First-principles data

| crystal | symmetry | case | method | remark | result |
|---|---|---|---|---|---|
| gas-phase reaction In(OMe)3 + NH3 → In(NH2)(OMe)2 + MeOH | - | - | ωB97M(2)//PBE0-D3(BJ) | not checked against measurements | ΔH_rxn at 298 K 10.9 kJ mol⁻¹ |
| a-InGaZnO4 (6.9 OH/nm²) | - | surface Ga atom (bonded to 4 O, and to Cl of the adsorbate; 2.0 Å below the adsorbate-free surface's top heavy atom) beside reacted SiCl4 (split into Cl3Si (on O) and Cl (on Ga)), surface coverage 0.86 nm⁻² | r2SCAN+rVV10 | one small patch, and a learned potential made the glass; the surface is metastable, as it has a lower form; other products may be lower | distance from Ga to its nearest bonded O neighbour 1.87 Å; length of the longest gallium–oxygen bond 1.98 Å; surface–adsorbate Ga–Cl bond length 2.32 Å |
| the reaction O2* → 2 O* on Rh(211) precovered with 16.9 O per nm² | - | 1.07 nm² cell | harmonic transition-state theory on r2SCAN+rVV10//rev-vdW-DF2 | the same calculation in rev-vdW-DF2 missed its lab check on clean surfaces' barriers; the surface itself rearranges; the energy of spin polarization is rev-vdW-DF2's; the layer rearranges into a higher form than its reference, and a lower one may exist; the layer has a lower arrangement that the search missed; may include a further rebuilding of the surface; the layer is metastable; the slab's lower magnetic state isn't used | log10 of the forward rate coefficient in s⁻¹ at 200 °C 7.0; log10 of the forward rate coefficient in s⁻¹ at 300 °C 8.1; log10 of the forward rate coefficient in s⁻¹ at 400 °C 8.9 |
| a-HfO2 (6.7 OH/nm²) | - | (cyclopentadienyl)tris(dimethylamido)hafnium adsorbed on a full inhibitor layer of butanoic acid (bound by nPrCOOH + OH* → C4H7O2* + H2O; 5.0 per nm²), less one molecule per cell,, cell footprint 1.19 nm², gas pressure set to 10 Pa | transition-state theory on ωB97M-V//r2SCAN+rVV10 | not checked against measurements; one patch of a glass that a learned potential made; with estimated vibrations | log10 θ_mol,eq (fractional, non-reactive) at 250 °C -4.9 |
| CHCHCHCCHCH(a) → CHCHCCH(a) + C2H2(a) on the ruthenium (10-11) surface | - | - | rev-vdW-DF2 | this method missed its lab check | energy barrier for the surface reaction from the adsorbed initial state 0.69 eV |
| tetragonal rutile tin dioxide | - | Ir(Sn) center | HSE06 | - | zero-phonon line for hole capture in charge state 0 1.76 eV; Franck–Condon shift for hole capture at charge 0 0.65 eV; mean phonon energy of the q → q + 1 hole-capture transition with q = 0 80 meV; HR factor S, lower limit (h⁺ capture, charge state 0) 8.1; classical hole capture barrier (q = 0) 0.48 eV; luminescence band maximum for radiative capture of a hole by the defect with charge 0 1.11 eV |
| gas-phase electron-impact dissociative ionization GeCl(NH2)3 + e⁻ → Cl⁺ + Ge(NH2)3 + 2e⁻ | - | - | ωB97M-V//ωB97X-D3(BJ) | not checked against measurements | thermodynamic threshold (T = 0 K) 17.26 eV |
| wurtzite Al0.67Sc0.33N with Mg on 6.25% of the cation sites and compensating vacancies on 2.08% of the N sites | - | stress-free, one quasi-random Al29Sc16Mg3N47 cell | HSE06 | - | c-axis longitudinal speed of sound under open-circuit conditions 8.54 km s⁻¹ |
| 4H-silicon carbide | - | V(C)-B(Si) complex, 4H polytype, charge 0, spin 1/2, on the hexagonal site of C and the quasi-cubic site of Si, about Cs symmetry, nucleus: Si with 3 C at 1.88 to 1.93 Å, 3.11 Å from the atom with the most spin, mean of 2 alike | DD-PBE0 on HSE06 geometries | - | spin-up minus spin-down electron count in the atom's Voronoi cell 0.094 electrons |
| HfBr4 adsorbed on amorphous Si3N4 (NH2: 4.3 nm⁻², NH: 4.3 nm⁻²) | - | coverage 0.86 per nm², reacted: split into HfBr3 (on N) and Br (on Si), 1 Br-Hf bond opened | RPBE-D3//r2SCAN+rVV10 | not checked against measurements; one small patch, and a learned potential made the glass; the surface is metastable, as it has a lower form; other products may be lower | E_ads for reactive adsorption from the gas phase (negative if exothermic) -2.36 eV |
| alpha-quartz SiO2 | P3221 | C on O's site, charge +1, spin 1/2, about C1 symmetry, nucleus: O with 2 Si at 1.61 Å, 2.84 Å from the atom with the most spin | r2SCAN on HSE06 geometries | this charge is never the stable one; in a test radical the isotropic part was over 25% off the all-electron value | ¹⁷O hyperfine coupling (Axx + Ayy + Azz)/3 -10.7 MHz; A_dip(¹⁷O) (A∥ = A_iso + 2A_dip) -4.30 MHz |
| amorphous In-Ga-Zn-O (In:Ga:Zn = 1:3:2) | - | Ga atom (neighbours O at 1.85, 1.86, 1.88 and 1.90 Å; nearest metal Zn at 2.83 Å; 4.6 Å from the defect) at an O vacancy (charge +1; the missing O was bonded to 1 In and 2 Ga; nearest metals In at 2.1 Å, Ga at 2.1 Å, Ga at 2.8 Å, Ga at 3.2 Å and Ga at 3.3 Å) | HSE06 on r2SCAN geometries | not checked against measurements; a learned potential made the glass; it may ionize in a larger cell; this method's Ga and In couplings were 30 to 70% too small in two measured radicals; the isotropic part lacks core polarization; this form is never the stable one in HSE06 | ⁶⁹Ga isotropic HFC constant 158 MHz; ⁶⁹Ga hyperfine tensor eigenvalue closest to zero 152 MHz; ⁶⁹Ga HFC tensor principal value of intermediate magnitude 153 MHz; ⁶⁹Ga hyperfine principal value (largest in magnitude) 168 MHz |
| gaseous Ti(OMe)4(NH2Me) | - | - | PBE0-D3(BJ) | - | molecular dipole 0.44 D; HOMO level -7.04 eV; calculated H-L gap 6.49 eV; ZPE 614.0 kJ mol⁻¹; standard molar entropy at 298 K 590 J/(mol K); wavenumber of the strongest IR-active mode in the harmonic approximation 1150 cm⁻¹ |
| (Mg, Ta)-codoped AlN in the rocksalt structure (8.33% and 4.17% of cation sites, respectively) | - | fully relaxed Al42Mg4Ta2N48 supercell, one special quasi-random structure | r2SCAN+rVV10 | - | effective coordination number of nitrogen 5.9; average bond distance of N to its bonded neighbors 2.035 Å |
| fluorinated β-Ga2O3(010), with 11.6 F per nm² | - | reaction GaH* + F* + SiH4(g) → GaH2* + SiH3F(g) at a top Ga atom (originally bonded to 3 F and 2 O), 1.37 nm² cell | RPBE//r2SCAN+rVV10 | not checked against measurements; a state may be metastable; the surface is metastable, as it has a lower form | ΔE_uptake of the ligand 0.15 eV |
| wurtzite zinc oxide | P63mc, hexagonal | Sc(Zn) center | r2SCAN with HSE06 band edges + a hydrogenic model with r2SCAN's band mass | less sure for a partly filled d or f shell; the host's gap may be too narrow; this method missed its lab check | (1+/0) thermodynamic transition level above the valence band edge 2.51 eV; (1+/0) thermodynamic transition level below the conduction band edge 0.03 eV |
| gas-phase dissociative ionization e⁻ + NEtMe → NEt⁺ (rearranged) + CH3 + 2 e⁻ | - | parent molecule: ethylmethylaminyl radical | r2SCAN-D4//ωB97X-D3(BJ) | not checked against measurements | thermodynamic threshold (T = 0 K) 9.79 eV |
| magnesium oxide | Fm-3m, cubic | Cl(O) center, charge +1, atom: Mg with 5 O at 1.94 to 2.12 Å and 1 Cl at 2.32 Å, 2.3 Å from the defect | r2SCAN | - | Mg Bader charge q (ground state) 1.66 e; Δq_Bader(Mg) relative to the pristine bulk -0.01 e |
| amorphous In-Ga-Zn-O (In:Ga:Zn = 10:1:1) | - | O atom (bonded to 4 In; 2.82 Å from the defect) at an O vacancy holding one H (charge +1; as H on metal; the missing O was bonded to 2 In and 1 Ga; nearest metals Ga at 2.0 Å, In at 2.4 Å, In at 2.7 Å, In at 3.1 Å and In at 3.3 Å) | r2SCAN | not checked against measurements; a learned potential made the glass; without the cell's charged background, about 0.2 eV higher per unit of positive charge; with the core hole its sign may differ | O 1s XPS binding energy shift (initial-state approximation) referenced to the mean of all O sites in the defect-free film 0.72 eV; defect-induced initial-state shift in the O 1s binding energy of the same atom 0.28 eV |
| trifluoroacetylacetone (enol) adsorbed on bare Cu(111) | - | adsorbed without dissociation, 1.14/nm² | r2SCAN+rVV10 | - | slab deformation energy 0.01 eV; adsorbate strain energy (distortion/interaction analysis) 0.02 eV; adsorbate-surface interaction energy relative to the deformed fragments -0.73 eV; nonlocal dispersion contribution to the adsorption energy -0.52 eV |
| SrSnO3 in its perovskite form | - | (111) film at 0% biaxial strain, space group Pnma, pseudocubic axes a ≤ b ≤ c | PBEsol on r2SCAN+rVV10 geometries | not checked against measurements | average Born effective charge of O along the a axis -2.26 e; mean O BEC along b -2.28 e; average Born effective charge of O along the c axis -2.28 e |
| O2/Co(0001) adsorption system | - | - | detailed balance with unit sticking on rev-vdW-DF2 | this method missed its lab check on binding energies; some starts fell apart, so it may be short-lived | common logarithm of the desorption rate coefficient k_des in s⁻¹ at 200 °C 7.4; common logarithm of the desorption rate coefficient k_des in s⁻¹ at 300 °C 8.8; common logarithm of the desorption rate coefficient k_des in s⁻¹ at 400 °C 9.8 |
| aqueous Si(OH)2F-OSiH3 + F⁻ reaction (Si–O cleavage, SiO2 cluster model) | - | with 3 extra explicit water molecules and 1 M etchant, via an associative route | r2SCAN-D4/SMD//B3LYP-D4 | this method missed its lab check | Gibbs free energy of the reactant complex relative to the separated reactants at 25 °C -0.8 kJ mol⁻¹; ΔG‡(TS1) vs. separated reactants (Si–F formation, 25 °C) 15.9 kJ mol⁻¹; Gibbs energy of the addition intermediate at 25 °C measured from the isolated reactants -2.9 kJ mol⁻¹; G(TS2) − G(separated reactants) for the Si–O bond-breaking step at 25 °C 45.9 kJ mol⁻¹; relative Gibbs energy of the post-reaction complex (25 °C, separated reactants as zero) 6.5 kJ mol⁻¹ |
| gas-phase ion-pair formation e⁻ + RuEt(CO) → RuEt⁻ + CO⁺ + e⁻ | - | - | PBE0-D3(BJ)//ωB97X-D3(BJ) | not checked against measurements | thermodynamic threshold (T = 0 K) 15.82 eV |
| clean Ta(110) | - | ordered monolayer of the carboxylic acid C19H38O2 (R-COOH → RCOO* + ½ H2, R = octadecyl), 4.35 molecules/nm², 1 per cell | r2SCAN+rVV10 on rev-vdW-DF2 geometries | not checked against measurements | substrate work function before coating 5.01 eV |
| V_O defect in amorphous In-Ga-Zn oxide, In/Ga/Zn = 1/3/6 | - | sample #8, 154 atoms | HISS + transition-state theory with r2SCAN prefactors | a learned potential made the glass; not checked against measurements | base-10 logarithm of the defect diffusivity in cm²/s at 100 °C, Fermi energy at the conduction band edge, with trapping at charge 0 -26.1; base-10 logarithm of the defect diffusivity in cm²/s at 200 °C, Fermi energy at the conduction band edge, with trapping at charge 0 -20.8; base-10 logarithm of the defect diffusivity in cm²/s at 300 °C, Fermi energy at the conduction band edge, with trapping at charge 0 -17.3; base-10 logarithm of the defect diffusivity in cm²/s at 400 °C, Fermi energy at the conduction band edge, with trapping at charge 0 -14.8 |
| amorphous In-Ga-Zn-O (In:Ga:Zn = 4:2:3) | - | In atom (bonded to 5 O at 2.03 to 2.21 Å), no defects, quench #5 | LAK on r2SCAN geometries | such values missed their lab check, which had only other elements; a learned potential made the glass | C_Q(¹¹⁵In) -219 MHz |
| first intermediate in the aqueous cleavage of the Si-N bond of Si(NHSiH3)2F-NHSiH3 (a cluster model of silicon nitride) by water | - | 3 further explicit waters, in pure water, associative path; at this point: adduct | B3LYP-D4/C-PCM | - | Si(central)–N(leaving) bond length 1.732 Å; length of the new Si-O bond 1.932 Å; entering group–reaction centre–leaving group bond angle 88 ° |
| nitrogen at a Σ7 (321)[-111] symmetrical tilt grain boundary in body-centered cubic molybdenum | - | interstitial site, solute coverage 1.08 atoms/nm² | r2SCAN | - | shortest nitrogen-molybdenum distance 2.05 Å; Bader-analysis charge state of the nitrogen solute (negative = electrons gained) -1.56 e; dilation normal to the GB plane relative to the clean GB 0.05 Å |
| hydroxylated α-Al2O3 (0001) facet with bridge-bonded OH at a surface concentration of 15.3/nm² | - | C atom (in C9H21O3Ti; bonded to 3 H and C; one of 6 alike) of the adsorbed product of the step O-H* + Ti(OiPr)4 → O-Ti(OiPr)3* + iPrOH, surface coverage 0.73 nm⁻² | HSE06 ΔSCF on r2SCAN+rVV10 geometries | its lab check passed, but had no case like this; the product may have lower forms | C 1s XPS peak position on a binding-energy scale zeroed at the adsorbate-free surface's vacuum level and calibrated with one measured line 289.01 eV |
| α-SnO | P4/nmm | vacancy of O next to a vacancy of O, charge 0, atom: O with 4 Sn at 2.21 to 2.26 Å, 2.6 Å from the defect | HSE06 ΔSCF on r2SCAN geometries | such values missed their lab check | ΔEB(O 1s) relative to the perfect crystal -0.04 eV |
| V_O defect in the interface region of a-Al2O3 on a-In3GaZn2O8 | - | 2.6 Å into the amorphous In3GaZn2O8 from interface 1, total charge 0, reaction: the O vacancy + H2 → 2 H on its cations | HISS + transition-state theory with a kT/h prefactor | one path at one site in one model; not checked against measurements | log10 of the reverse-reaction rate per second with zero-point vibrational energy correction, 125 °C -1.5; log10 of the reverse-reaction rate per second with zero-point vibrational energy correction, 400 °C 4.6 |